reaction Ti(cyclo[CCHCHCHCH])(Cp)* → Ti(Cp)* + cyclo[CCHCHCHCH]* on Si-terminated TiSi(210) (axes b < c < a); harmonic transition-state theory on RPBE//rev-vdW-DF2 (remark: an adsorbate's ring lies on the surface, and has nearly left its metal); log₁₀ of the forward rate constant kf (s⁻¹) at 200 °C: 9.0; log₁₀ of the forward rate constant kf (s⁻¹) at 300 °C: 9.6; log₁₀ of the forward rate constant kf (s⁻¹) at 400 °C: 10.1
the reaction MoH2(cyclo[CCHCHCHCH])(Cp)* → MoH2(Cp)* + cyclo[CCHCHCHCH]* on Mo/N-terminated β-Mo2N(001); harmonic transition-state theory on r2SCAN+rVV10//rev-vdW-DF2 (remark: the same calculation in rev-vdW-DF2 missed its lab check on barriers; an adsorbate's ring lies on the surface, and has nearly left its metal); log₁₀ of the forward rate constant kf (s⁻¹) at 200 °C: 11.2; log₁₀ of the forward rate constant kf (s⁻¹) at 300 °C: 11.6; log₁₀ of the forward rate constant kf (s⁻¹) at 400 °C: 12.0
surface reaction W(C2H5)F_ads → WF_ads + C2H5_ads over W(110); harmonic transition-state theory on rev-vdW-DF2 (remark: this method missed its lab check on barriers); log₁₀ of the forward rate constant kf (s⁻¹) at 200 °C: 5.0; log₁₀ of the forward rate constant kf (s⁻¹) at 300 °C: 6.4; log₁₀ of the forward rate constant kf (s⁻¹) at 400 °C: 7.4; log10 of the reverse rate constant in s⁻¹ at 300 °C, per site at unit coverages: 6.1
reaction Ni(CH2CHCH2)(Cp)* → Ni(Cp)* + CH2CHCH2* on Al/Ni-terminated NiAl(110) precovered with 10.7 H per nm², 0.94 nm² of surface per periodic cell; harmonic transition-state theory on rev-vdW-DF2 (remark: this method missed its lab check on clean surfaces' barriers; DFT didn't follow the whole path; may be too fast, as any rise to the separated fragments isn't counted); log₁₀ of the forward rate constant kf (s⁻¹) at 200 °C: 3.0; log₁₀ of the forward rate constant kf (s⁻¹) at 300 °C: 4.6; log₁₀ of the forward rate constant kf (s⁻¹) at 400 °C: 5.8; log10 of the probability of reaction per impinging gas molecule at 300 °C, provided the layer does not block it: -7.7
the reaction CH3C(C)CH2* → CH3C(C)CH* + H* on Al/Ru-terminated RuAl(110); harmonic transition-state theory on RPBE//rev-vdW-DF2; log₁₀ of the forward rate constant kf (s⁻¹) at 200 °C: 6.7; log₁₀ of the forward rate constant kf (s⁻¹) at 300 °C: 7.7; log₁₀ of the forward rate constant kf (s⁻¹) at 400 °C: 8.4; log10 of the reverse rate constant in s⁻¹ at 300 °C, per site at unit coverages: 7.5
surface reaction CC(O)CO_ads → CCO_ads + CO_ads over Ir(100); harmonic transition-state theory on r2SCAN+rVV10//rev-vdW-DF2 (remark: the same calculation in rev-vdW-DF2 missed its lab check on barriers); log₁₀ of the forward rate constant kf (s⁻¹) at 200 °C: 11.9; log₁₀ of the forward rate constant kf (s⁻¹) at 300 °C: 12.2; log₁₀ of the forward rate constant kf (s⁻¹) at 400 °C: 12.4; log10 of the reverse rate constant in s⁻¹ at 300 °C, per site at unit coverages: -4.2
MoBr3* → MoBr2* + Br* on the Si-terminated (10-11) surface of hexagonal MoSi2; harmonic transition-state theory on RPBE//rev-vdW-DF2 (remark: the surface itself rearranges); log₁₀ of the forward rate constant kf (s⁻¹) at 200 °C: 10.0; log₁₀ of the forward rate constant kf (s⁻¹) at 300 °C: 10.5; log₁₀ of the forward rate constant kf (s⁻¹) at 400 °C: 10.8; log10 of the reverse rate constant in s⁻¹ at 300 °C, per site at unit coverages: 5.4
reaction Rh(acac)(cod)* + O* → Rh(cod)* + CH3C(O)2CHC(CH3)O* on Rh(100), acac: acetylacetonate, cod: 1,5-cyclooctadiene; harmonic transition-state theory on RPBE//rev-vdW-DF2 (remark: only an estimate, as no saddle converged); log10 of the forward reaction rate per site in s⁻¹ at unit coverages and 200 °C: 7.9; log10 of the forward reaction rate per site in s⁻¹ at unit coverages and 300 °C: 8.7; log10 of the forward reaction rate per site in s⁻¹ at unit coverages and 400 °C: 9.2; log10 of the reverse rate constant in s⁻¹ at 300 °C, per site at unit coverages: 7.1